La₂Si₂O₇ with an amorphous structure, one triplet O2 molecule, at one cell's bottleneck, centred 1.36 Å from the nearest atom of the undisturbed glass, closest contact O to O 2.51 Å, at the transition state | r2SCAN+rVV10 (remark: a learned potential made the glass; bonds of the glass change; the search can miss sites where the gas takes an electron or reacts; a lower path may be missing) | net Bader charge on the molecule: -0.26 e | spin moment on the molecule normalized to the free-molecule value: 0.85 | bond length of the molecule: 1.257 Å | maximum displacement d_max of any glass atom: 2.03 Å | distortion energy of the glass matrix: 1.60 eV | host distortion energy retained after the gas is removed: 0.95 eV